{"compound": "SiO2 on Si(001) (model 3)", "system": "Si dangling bond (backed by three Si, a centre of the Pb family) near the interface, 0.9 Å into the Si from interface 1, total charge 0, reaction: Si-H + HF → Si-F + H2", "method": "r2SCAN", "remark": "one path at one site in one model; not checked against measurements", "Ea,fwd [eV]": 1.54}
{"compound": "interstitial Co in organosilicate glass (SiCOH) with CH2 making up a quarter of the inter-silicon bridges", "system": "total charge 0, sample mean over the set of cells", "method": "PBEsol on r2SCAN geometries", "remark": "not checked against measurements; the glass is a bond-switching model; an electronic state is unsure", "diffusion barrier for 10 Å of travel starting at the global-minimum site [eV]": 1.59}
{"compound": "interstitial H near the interface of amorphous La2O3 on amorphous SiO2", "system": "2.4 Å into the amorphous SiO2 from interface 1, bonded to 1 O at charge +1, bonded to 1 Si at charge -1", "method": "HSE06", "remark": "one site in one model", "net spin moment, q = 0 [μ_B]": 1, "d(H–La), shortest bond of the H atom, q = 0 [angstrom]": 2.796, "IAO-based partial atomic charge on H at total charge 0 [e]": 0.06, "largest local magnetic moment by Hirshfeld analysis, on H, charge state 0 [μ_B]": 0.74}
{"compound": "zincblende aluminium arsenide", "space_group": "F-43m", "system": "(C_As–Te_As) defect complex, charge 0, Cs symmetry, local vibrational mode: the 11th highest of 13 found about its light atoms, mostly of atoms other than the defect's C, in a phonon gap", "method": "r2SCAN", "remark": "its lab check passed, but had no case like this; further local modes may be missing", "¹²C→¹³C isotope shift of the harmonic frequency for the defect's C atom [cm-1]": -1.1}
{"compound": "dissociation of adsorbed HCHO to adsorbed HCO and H on Rh(111) with 1.9 preadsorbed acetylacetonate ligands per nm²", "system": "1.57 nm² cell, acac: acetylacetonate", "method": "rev-vdW-DF2", "remark": "this method missed its lab check on clean surfaces' barriers", "activation energy (Ea) relative to the adsorbed reactant state [eV]": 0.14, "activation barrier for the back reaction starting from separately adsorbed products [eV]": 0.51}
{"compound": "chlorinated rutile TiO2(110), with 2.6 terminal Cl and 2.6 bridging Cl per nm²", "system": "C atom (bonded to 2 H, C and S) of intact adsorbed EtSH, adsorbed at an areal density of 0.87/nm²", "method": "HSE06 ΔSCF on r2SCAN+rVV10 geometries", "remark": "not checked against measurements", "CLS of C 1s relative to C bonded to 2 H, C and S in ethanethiol vapour [eV]": -0.24}
{"compound": "•C≡Si3 defect near the interface of SiO2 on polar-face 4H-SiC in model 4", "system": "0.9 Å inside 4H-SiC from interface 2, SiO2/4H-SiC on the (000-1) C face", "method": "r2SCAN", "remark": "one site in one model; the same calculation in HSE06 failed its lab check", "defect level (0/-1) above EV of 4H-SiC [eV]": 1.31}
{"compound": "missing oxygen atom with 2 added hydrogen atoms near the Ge(001)/Al2O3 interface", "system": "0.4 Å into amorphous Al2O3 from interface 1, the upper Ge(001) face against Al2O3", "method": "HSE06", "remark": "one site in one model; the passivant doesn't stay bonded at the defect; not checked against measurements", "binding energy against dissociation into 2 free H atoms (positive = bound), with charge 0 conserved [eV]": 5.72, "Eb relative to 2 isolated H atoms (Eb > 0 if bound), EF at midgap of Ge [eV]": 5.72, "Eb relative to 2 isolated H atoms (Eb > 0 if bound), EF at the conduction band minimum of Ge [eV]": 5.72}
{"compound": "c-diindium trioxide", "system": "(Al_In–Zn_In) defect complex, charge 0, spin 1/2, on the In site with 6 O at a mean 2.18 Å and the In site with 6 O at a mean 2.19 Å, about C1 symmetry, nucleus: In with 6 O at 2.13 to 2.27 Å, 4.89 Å from the atom with the most spin", "method": "DD-PBE0 on HSE06 geometries", "remark": "a lower, rearranged state exists; the isotropic part lacks core polarization", "¹¹⁵In isotropic hyperfine constant [MHz]": -23.1, "¹¹⁵In dipolar hyperfine coupling T (A∥ = A_iso + 2T) [MHz]": 0.94}
{"compound": "a-In–Ga–Zn–O with cation ratio In:Ga:Zn = 1:3:2", "system": "O atom (bonded to 2 Ga and 1 Zn at 1.83 to 1.92 Å) (the lower in coupling of 2 such), sample 8, generated by quenching, no defect introduced", "method": "LAK on r2SCAN geometries", "remark": "such values missed their lab check; a learned potential made the glass", "¹⁷O quadrupolar coupling constant C_Q [MHz]": 5.06}
{"compound": "migration of the H atom from a deeper site toward the Al-terminated (100) surface of NiAl", "system": "10.6 H/nm² adlayer (7 per cell), initial state: weakest-bound atom at its most stable site up to 2.15 Å deep, final state: at its most stable surface site, others adsorbed throughout", "method": "RPBE on rescaled rev-vdW-DF2 geometries", "remark": "not checked against measurements", "ZPE-uncorrected overall barrier [eV]": 0.09}
{"compound": "HfO2(001) (monoclinic, hydroxylated, bridging OH at 7.6 nm⁻²)", "system": "F atom (bonded to 2 Hf of the surface) of reacted NF3 (split into NO (with O from the slab, on O) and 3 × F (on Hf)), adsorbed at an areal density of 0.95/nm²", "method": "PBEsol ΔSCF on r2SCAN+rVV10 geometries", "remark": "not checked against measurements; other products may be lower", "F 1s core-level shift (CLS) from the line of F bound to N in gas-phase NF3 [eV]": -4.89}
{"compound": "Ru segregant at the N-terminated Rh(111)/TiN(111) coincidence interface", "system": "one solute atom per 1.00 nm², with TiN strained -0.4% and -0.4% to fit a 16:13 surface-cell match at 13.9° rotation", "method": "r2SCAN", "remark": "not checked against measurements; an idealized interface, with no sites tried inside the TiN; the host has moments that may be an artifact", "E_seg^FS, solute from a bulk substitutional site in Rh to the TiN fracture surface (negative = binding) [eV]": 0.84}
{"compound": "reaction RuO(OH)* + H* → RuO* + H2O* on the Al/Ru-terminated RuAl(110) surface", "method": "r2SCAN+rVV10//rev-vdW-DF2", "remark": "the same calculation in rev-vdW-DF2 missed its lab check; the saddle is only one stage's, and another may be higher; DFT didn't follow the whole path; the slab's lower magnetic state isn't used", "activation energy relative to the separately adsorbed reactants [eV]": 1.91}
{"compound": "bilayer of boron phosphide on MoSSe (S-Mo-Se from the bottom) in AbA Bc stacking", "system": "atomic planes listed from the bottom, A/B/C for anions, layers strained to share one in-plane unit cell", "method": "rev-vdW-DF2", "remark": "not checked against measurements", "potential step (top vacuum minus bottom vacuum) [mV]": 890.6, "interlayer shear mode of rigid layers [cm-1]": 30.3, "interlayer breathing mode frequency in the rigid-layer approximation [cm-1]": 58.2}
{"compound": "hexagonal gallium mononitride", "system": "(In_Ga–Si_Ga) defect complex, charge +1, atom: N with 1 Si at 1.76 Å, 2 Ga at 1.99 to 2.00 Å and 1 In at 2.15 Å, 1.8 Å from the defect", "method": "r2SCAN ΔSCF", "remark": "such values missed their lab check", "binding-energy shift of the N 1s photoemission peak from its position in the defect-free material [eV]": 0.72, "initial-state contribution to the N 1s core-level shift relative to the perfect crystal [eV]": 0.64, "core-hole screening component of the nitrogen 1s XPS chemical shift vs. the defect-free crystal [eV]": 0.08}